First-principles data

[DFT (PBEsol)] YCo3AlSi (P6/mmm) (remark: doubtful: it includes the strain energy of another functional's geometry): total-energy difference E − E(ordered P63/mmc) = -19.05 meV atom⁻¹
[DFT (PBEsol)] CrWN₂ (No. 156), P3m1 order with 6% unlike pairs (remark: doubtful: it includes the strain energy of another functional's geometry): total-energy difference E − E(ordered P63/mmc) = 48.53 meV atom⁻¹
[LAK] ordered Na₀.₅Li₀.₅Se (No. 156) (remark: doubtful: it includes the strain energy of another functional's geometry): total-energy difference E − E(ordered P63/mmc) = -13.82 meV atom⁻¹